Ba2OPo (P4/nmm) was studied in DFT-PBEsol, where its elastic stiffness constant C13 equals 13.10 GPa, its elastic stiffness constant C33 equals 69.92 GPa, its elastic stiffness constant C44 equals 10.03 GPa, its ν (Hill average) equals 0.303, its isotropic aggregate V_P equals 3.024 km/s and its aggregate shear-wave velocity V_S equals 1.609 km/s.
Ni2CoSn (F-43m) was studied in AM05, where its magnetic moment equals 0.00 μB/atom.
Ta6CrOsRu4 (Immm) (at 3 GPa) was studied in r²SCAN+SOC, where its average DOS within approximately ±0.4 eV of the Fermi level equals 0.807 states/eV per atom.
TiCoGe (Pnma) was studied in PET-OMat-S (machine-learned potential), where its lowest optical-branch frequency at the BZ center (negative for an imaginary mode) equals 90.29 cm^-1.
Within DFT-r2SCAN, Mo2WPt6Cu3 (Cmmm) (+1% biaxial strain in the (001) plane) is found to have a calculated band gap of 0.00 eV.
Ta3MoN2 (P3m1) was studied in DFT-HSE06, where its average DOS within approximately ±0.4 eV of the Fermi level equals 0.436 states/eV per atom.
Within DFT-PBEsol, Nb4CuTe8 (F-43m) is found to have a K_0 of 70 GPa.
Sc2Y2GaP5 (R-3m) was studied in HISS, where its calculated band gap equals 0.00 eV.